Formula, Space group, Functional, Remark, Theoretical band gap [eV]
hexagonal sodium silver copper telluride (Na2AgCuTe2), No. 187, PBEsol+D3(BJ)+SOC, doubtful: the gap is so narrow that the bands may be crossed or inverted, 0.04